Calculated properties

Compound; Symmetry; measured; Functional; Formation energy [eV per atom]
Pt2Ga2O7; P2/m; -; DFT (r2SCAN); -1.3
tetragonal Au1 Br1; P4/nmm, No. 129; Au1 Br1 (phase not stated): formation enthalpy = -14.2 kJ/mol, or -0.0736 eV/atom (298 K); DFT (r2SCAN); 0.1
monoclinic Cs1 Ga1 Se2; C2/c, No. 15; -; hybrid DFT (HSE06); -1.1
monoclinic Be6 O31 Pb2 Sr7 Ti8; C2, No. 5; -; DFT (r2SCAN); -3.1
Cu2ZnPtO4; Cmmm; -; r2SCAN+U; -1.0
K2CuZnSb2; P-6m2; -; r2SCAN+rVV10; -0.4
orthorhombic Cu1 Hg1 In1 Te3; P222₁, No. 17; -; hybrid DFT (HSE06); -0.4
trigonal Ge1 Pb1 Se3 Sn1; P3m1, No. 156; -; r2SCAN+rVV10; -0.4
tetragonal Br1 K3 O2; P4/mmm, No. 123; -; r2SCAN+rVV10; -1.4
hexagonal C6 Ge1 Mo4 Si1 Zr4; P6̄m2, No. 187; -; DFT (r2SCAN); -0.6
half-Heusler TiNiGe; F-43m; -; DFT (PBEsol); -0.7
monoclinic Ag2 O3 Si1; P2₁/c, No. 14; -; DFT (r2SCAN); -1.6